HSE06 hybrid DFT gives rhombohedral CsTl(NO3)2 (R3m) a calculated least direct gap of 5.00 eV.
r2SCAN+rVV10 predicts that Na2CdGeS4 (I-4) has a density of 3.08 g/cm³, an energy above competing phases of 20 meV/atom and a cohesive energy of 3.42 eV/atom.
r2SCAN+rVV10 gives trigonal SrCa2I6 (P-31m) a volume of 42.4 Å³ per atom.
r2SCAN+rVV10 predicts that orthorhombic Ag2HgSI2 (Cmc2_1) has a hole mass in the heaviest direction of 2.19 mₑ, a holes' distance to the next band at their edge of 0.13 eV, an electrons' least distance to the next band, among the states near their edge of 1.00 eV and a holes' least distance to the next band, among the states near their edge of 0.04 eV.